{"formula": "Mg2LaRh", "sg": "Cmcm", "xc": "PET-MAD-S 1.6 (machine-learned potential)", "wavenumber of the lowest-lying optical phonon at the Brillouin zone centre (negative if imaginary) [cm⁻¹]": 62.29}